Simulation summary

Formula; Symmetry; Functional; Result
tungsten diselenide (WSe2); No. 194; r2SCAN+rVV10; "vertical distance between the top and bottom atoms of a layer 3.33 angstrom; layer strain upon isolation from the bulk 0.0 %; centre-to-centre layer separation in the crystal 6.57 angstrom; minimum interatomic separation between neighbouring layers 3.76 angstrom"
BiPtNi; No. 164; r2SCAN+rVV10; "vertical distance between the top and bottom atoms of a layer 5.43 angstrom; layer strain upon isolation from the bulk 0.0 %; centre-to-centre layer separation in the crystal 8.30 angstrom; minimum interatomic separation between neighbouring layers 3.68 angstrom"
GaSiPS; P3m1; r2SCAN+rVV10; "vertical distance between the top and bottom atoms of a layer 4.45 angstrom; layer strain upon isolation from the bulk 0.0 %; centre-to-centre layer separation in the crystal 7.76 angstrom; minimum interatomic separation between neighbouring layers 3.89 angstrom"
Ca2(O2)Br2; C2/m; r2SCAN+rVV10; "vertical distance between the top and bottom atoms of a layer 6.08 angstrom; centre-to-centre layer separation in the crystal 9.20 angstrom; minimum interatomic separation between neighbouring layers 3.88 angstrom"
In2Se5; No. 15; r2SCAN+rVV10; "vertical distance between the top and bottom atoms of a layer 3.67 angstrom; centre-to-centre layer separation in the crystal 6.12 angstrom; minimum interatomic separation between neighbouring layers 3.39 angstrom"
Ni2Ba; No. 11; r2SCAN+rVV10; "vertical distance between the top and bottom atoms of a layer 4.73 angstrom; centre-to-centre layer separation in the crystal 8.90 angstrom; minimum interatomic separation between neighbouring layers 5.05 angstrom"
MnCuYTe3; No. 63; r2SCAN+rVV10; "vertical distance between the top and bottom atoms of a layer 4.31 angstrom; layer strain upon isolation from the bulk 0.0 %; centre-to-centre layer separation in the crystal 7.25 angstrom; minimum interatomic separation between neighbouring layers 3.99 angstrom"
copper antimony diselenide (CuSbSe2); No. 160; r2SCAN+rVV10; "vertical distance between the top and bottom atoms of a layer 4.05 angstrom; layer strain upon isolation from the bulk -0.4 %; centre-to-centre layer separation in the crystal 6.92 angstrom; minimum interatomic separation between neighbouring layers 3.66 angstrom"